CaSnO3 (Cmcm); DFT-r2SCAN; percent change of axes for 1 percent of volume (a): 0.30; percent change of axes for 1 percent of volume (b): 0.42; percent change of axes for 1 percent of volume (c): 0.28
Ag₂NiScF₇ (Imm2); r2SCAN+U; percent change of axes for 1 percent of volume (a): 0.19; percent change of axes for 1 percent of volume (b): 0.27; percent change of axes for 1 percent of volume (c): 0.54
ZnInGaS₄ (I-4); DFT-r2SCAN; percent change of axes for 1 percent of volume (a): 0.38; percent change of axes for 1 percent of volume (c): 0.24
MgMnTeO₆ (P312); r2SCAN+U; percent change of axes for 1 percent of volume (a): 0.20; percent change of axes for 1 percent of volume (c): 0.60
BeSiAsP (Cc); DFT-r2SCAN; percent change of axes for 1 percent of volume (a): 0.34; percent change of axes for 1 percent of volume (b): 0.34; percent change of axes for 1 percent of volume (c): 0.32
CdI2-type ZrTe₂; r2SCAN+rVV10; percent change of axes for 1 percent of volume (a): 0.21; percent change of axes for 1 percent of volume (c): 0.59
Ba3CaRu2O9 (P63/mmc); DFT-r2SCAN; percent change of axes for 1 percent of volume (a): 0.31; percent change of axes for 1 percent of volume (c): 0.37
Ca2Pd3Ge (R-3m); DFT-r2SCAN; percent change of axes for 1 percent of volume (a): 0.36; percent change of axes for 1 percent of volume (c): 0.27
Ba₃NiO₄ (R-3); r2SCAN+U; percent change of axes for 1 percent of volume (a): 0.26; percent change of axes for 1 percent of volume (c): 0.49
Bi₂Ge₃Te₆ (R3m); r2SCAN+rVV10; percent change of axes for 1 percent of volume (a): 0.18; percent change of axes for 1 percent of volume (c): 0.64
ZnAl₄As₄Se (R3m); DFT-r2SCAN; percent change of axes for 1 percent of volume (a): 0.34; percent change of axes for 1 percent of volume (c): 0.33
Sr₃GaN₃ (P6₃/m); DFT-r2SCAN; percent change of axes for 1 percent of volume (a): 0.36; percent change of axes for 1 percent of volume (c): 0.27
InGa3O6 (P-1); DFT-r2SCAN; percent change of axes for 1 percent of volume (a): 0.23; percent change of axes for 1 percent of volume (b): 0.47; percent change of axes for 1 percent of volume (c): 0.26
CaIn₂ (P6₃/mmc); DFT-r2SCAN; percent change of axes for 1 percent of volume (a): 0.27; percent change of axes for 1 percent of volume (c): 0.46
Lu₃AlO₆ (Cmc2₁); DFT-r2SCAN; percent change of axes for 1 percent of volume (a): 0.35; percent change of axes for 1 percent of volume (b): 0.39; percent change of axes for 1 percent of volume (c): 0.26
LaNi2AsN (Cmcm); DFT-r2SCAN; percent change of axes for 1 percent of volume (a): 0.28; percent change of axes for 1 percent of volume (b): 0.38; percent change of axes for 1 percent of volume (c): 0.33